Simulation summary

Co₄Ni₂Zn₂C [P4/mmm, #123] by SevenNet-0 (machine-learned potential) (remark: doubtful: the cell and its end members may not have kept one structure) → energy of mixing ΔE_mix (reference states: Ni₆Zn₂C and Co₆Zn₂C, both in space group P4/mmm) 10.44 meV per atom